Computed values

Compound & Symmetry & Theory & Result \\
\hline
PbMgI4 & C2/m & r²SCAN+rVV10 & me*[001] 0.27 mₑ; b-axis electron effective mass 0.38 mₑ; me* (⊥ bc) 22 mₑ \\
CAs2O5 & P1 & r²SCAN+rVV10 & conduction-band effective mass at 22° from [110] 1.8 mₑ; conduction-band effective mass at 17° from [1−1−1] 3.0 mₑ; conduction-band effective mass at 19° from [01−1] 4.4 mₑ \\
InAcO3 & Pnma & DFT (r2SCAN) & effective electron mass in the a direction 0.33 mₑ; b-axis electron effective mass 0.38 mₑ; me*[001] 0.39 mₑ \\
Cu5SnO10B2 & P21/c & DFT (r2SCAN) & electron effective mass in a direction tilted 5 degrees from the c axis 1.1 mₑ; effective mass of electrons at an angle of 5° to the normal of the (100) plane 2.8 mₑ; b-axis electron effective mass 3.6 mₑ \\
gold(I) cyanide (AuCN) & P6mm & r²SCAN+rVV10 & me* in the ab plane 0.20 mₑ; me*[001] 0.21 mₑ \\
RhBr2Cl & Fddd & r²SCAN+rVV10 & effective electron mass in the a direction 1.9 mₑ; b-axis electron effective mass 3.0 mₑ; me*[001] 7.0 mₑ \\
FeYbOSe & P63mc & DFT (r2SCAN) & me* in the ab plane 4.5 mₑ; me*[001] 2.1 mₑ \\
Mn2Zn3O7 & Cmc21 & r²SCAN+U & b-axis electron effective mass 0.59 mₑ; me*[001] 0.95 mₑ; effective electron mass in the a direction 3.9 mₑ \\